{"formula": "Al2Zr", "sg": "Fddd, no. 70", "xc": "PET-OMAD-S (machine-learned potential)", "V/N [Å³ per atom]": 18.4}
{"formula": "Ge2Sc2Te5", "sg": "Cm, no. 8", "xc": "SevenNet-0 (machine-learned potential)", "V/N [Å³ per atom]": 29.7}